Calculated properties

[DFT (LDA)] NiGe2 [Pnnm]: N(E) within ~0.4 eV of EF = 0.393 states/eV per atom, maximum phonon frequency at Γ (simulation cell) = 282.3 cm⁻¹